Calculated properties

tetragonal VPd₃Cu₂ in P4/mmm; PET-MAD-S 1.6 (machine-learned potential); V/N: 14 Å3/atom
AgCuO2 in P21/c, (010) surface, 9.8 Å film; r²SCAN; surface energy per unit area: 1.3 J m⁻²
tetragonal RuPtNi₂ in I4̄m2; r²SCAN; enthalpy of formation: 0.0 eV per atom
monoclinic Mg₂HgSe₃ in Cc, substitutional Cd on the Hg site (Cd_Hg), 1 of 6 replaced; MACE-MPA-0 (machine-learned potential); substitution energy E_sub: -0.9 eV
hexagonal Na₂NbVS₄ in P6̄m2, substitutional Ti on the vanadium site (Ti_V), 1 of 4 replaced; GGA-PBEsol; calculated max. energy gap near E_F: 0.316 eV; calculated occupied-unoccupied gap: 0.000 eV
tetragonal Li₂O(1 0 0) in P4₂/mnm, t_film = 10.7 Å; LDA; E_vac − E_CBM: 1.3 eV
hexagonal MoNi₅(101̄0) in P6̄2m, t_film = 7.5 Å; r2SCAN+rVV10; surface energy per unit area: 3.0 J m⁻²
monoclinic In₂GaP₃ in Cm, substitutional Si on the P site (Si_P) (site 1 of 6), 16.7% Si-doped; r²SCAN; calculated max. energy gap near E_F: 0.747 eV; calculated occupied-unoccupied gap: 0.000 eV